First-principles data

1. Pb₆CdZnSe₈ (#10), (001)-plane biaxial strain: +1.5%: GFN1-xTB (tight binding) mean atomic volume 25.8 A^3/atom
2. CSi₅ (#156), P = 3 GPa: PET-OMAD-S (machine-learned potential) mean atomic volume 16.1 A^3/atom
3. ordered In₀.₅Ga₀.₅N (#8), (010)-plane biaxial strain: -0.75%: MACE-MPA-0 (machine-learned potential) mean atomic volume 13.6 A^3/atom
4. Sc₃Al (#194): PBE mean atomic volume 21.7 A^3/atom
5. Hf3ZrO8 (P1), -1.5% biaxial strain in the (001) plane: MACE-MPA-0 (machine-learned potential) mean atomic volume 11.2 A^3/atom
6. TaCl₂I₂ (#71): r²SCAN+D3(BJ) mean atomic volume 30.3 A^3/atom
7. Si₃C (#160), -3% [11̄00] uniaxial strain: LDA mean atomic volume 13.6 A^3/atom
8. Co₅AgCu₂ (#6), (100)-plane biaxial strain: -0.8%: PBE mean atomic volume 12.0 A^3/atom